Simulation summary

## MnMoCr<sub>2</sub>O<sub>8</sub> (Cm, no. 8)
r2SCAN meta-GGA results
DOS near E<sub>F</sub> (about ±0.4 eV): 0.298 states/eV per atom
degree of spin polarisation around E<sub>F</sub>: 71.01 %
maximum site-projected spin moment: 3.142 Bohr magnetons

## InAlPAs (Pmm2), +3% uniaxial strain along [001]
GW (G0W0@LDA) results
theoretical E<sub>g</sub>: 1.34 eV

## ZrIrNiSn (R3m), -1.2% uniaxial strain along [11-20]
LDA (VWN) results
DOS near E<sub>F</sub> (about ±0.2 eV): 0.681 states/eV per atom
Fermi-surface average of v<sub>F</sub>: 3.494 10⁵ m/s

## Ca<sub>3</sub>SO<sub>6</sub> (R-3, no. 148)
DFT-LDA results
theoretical E<sub>g</sub>: 4.07 eV